Simulation summary

With r2SCAN+rVV10, we obtain for Y4PTeSe2 (P2/m, No. 10) an ε_1 at 633 nm of -1.8 and an imaginary part of the dielectric function at 633 nm of 4.6.
With r²SCAN, we obtain for BaAg6In4 (P-6, No. 174) an ε_1 at 633 nm of -12 and an imaginary part of the dielectric function at 633 nm of 11.
Calculations on Sc4IrZnGa2 (R-3m) with r²SCAN yield an ε_1 at 633 nm of 2.2 and an imaginary part of the dielectric function at 633 nm of 17.
Calculations on CdI2-type NiTe2 with r2SCAN+rVV10 yield an ε_1 at 633 nm of -14 and an imaginary part of the dielectric function at 633 nm of 24.
With r2SCAN+rVV10, we obtain for Y6As5 (C2/m, No. 12) an ε_1 at 633 nm of 9.3 and an imaginary part of the dielectric function at 633 nm of 8.8.
With r2SCAN+rVV10, we obtain for RhAuBi4 (P4/mmm) an ε_1 at 633 nm of -4.8 and an imaginary part of the dielectric function at 633 nm of 26.
With r²SCAN, we obtain for TbCo9Si4 (I4/mcm, No. 140) an ε_1 at 633 nm of -3.6 and an imaginary part of the dielectric function at 633 nm of 19.
With r²SCAN, we obtain for HfPt9Sn2 (P4/mmm, No. 123) an ε_1 at 633 nm of 23 and an imaginary part of the dielectric function at 633 nm of 34.